Computed values

Calculations on the C_O–W_Hf center in m-HfO2 (charge +1, spin 1/2, on the O site with 4 Hf at a mean 2.20 Å, about C1 symmetry, nucleus: O with 3 Hf at 2.15 to 2.29 Å and 1 W at 2.25 Å, 2.56 Å from the atom with the most spin) with PBEsol on HSE06 geometries (remark: this charge is never the stable one) yield a ¹⁷O A_iso of -15.2 MHz, a ¹⁷O dipolar hyperfine coupling T (A∥ = a_iso + 2T) of -5.84 MHz, a ¹⁷O nuclear quadrupole coupling e²Qq/h of -2.39 MHz and a local spin population from Voronoi analysis of 0.038 electrons.